At the rev-vdW-DF2 level, dissociation of adsorbed Ru(dmbd)(CO)3 into adsorbed Ru(CH3C(CH)C(CH2)CH3)(CO)3 and adsorbed H on Ru(0001) carrying 7.5 preadsorbed CO per nm² (1.59 nm² cell, dmbd: 2,3-dimethylbutadiene) (remark: this method missed its lab check on clean surfaces' barriers; the barrier may be too high, as the path starts above the reactants' lowest state; only an estimate, as no saddle converged; it binds differently on the clean surface) shows a change in apparent activation energy relative to the clean surface, both measured from the gas phase of 1.13 eV. At the r²SCAN+rVV10//rev-vdW-DF2 level, H elimination from adsorbed Rh(hfac)(CO)2, Rh(hfac)(CO)2* → Rh(CF3C(O)CC(CF3)O)(CO)2* + H*, on Rh(211) at a NH precoverage of 5.6 nm⁻² (1.78 nm² cell, hfac: hexafluoroacetylacetonate) (remark: the same calculation in rev-vdW-DF2 missed its lab check on clean surfaces' barriers; the slab's lower magnetic state isn't used; it binds differently on the clean surface) shows a change in apparent activation energy relative to the clean surface, both measured from the gas phase of 1.31 eV. According to RPBE//rev-vdW-DF2, the surface reaction CH3CH2OH(ads) → CH3CH2O(ads) + H(ads) on Cp-covered Ir(111) (1.9 Cp nm⁻²) (1.61 nm² cell) (remark: the layer has a lower arrangement that the search missed; it binds differently on the clean surface; the clean surface's cell may differ in width) has a change in apparent activation energy relative to the clean surface, both measured from the gas phase of 0.24 eV. According to r²SCAN+rVV10//rev-vdW-DF2, the reaction MoCp(CO)2(NO)* → Mo(CO)2(NO)* + (Cp)* on Mo(110) precovered with 4.6 NH per nm² (1.75 nm² cell) (remark: the same calculation in rev-vdW-DF2 missed its lab check on clean surfaces' barriers; the barrier may be far too high, as the path may not begin at the reactant's lowest pose; DFT didn't follow the whole path; the clean surface's value is doubtful) has a change in apparent activation energy relative to the clean surface, both measured from the gas phase of 0.69 eV.